Computed values

Task: estimate the r²SCAN result for barium gallium tin hydride (BaGaSnH) in P3m1.
Answer: m* of holes parallel to the (001) plane 0.14 m_0 and hole eff. mass (c direction) 0.89 m_0

Q: What does r2SCAN+U give for vanadium molybdenum oxide (V4Mo2O13) in P1?
A: The m_h* (39° from a*) is 1.0 m_0 and the hole effective mass at 42° from the b axis is 12 m_0.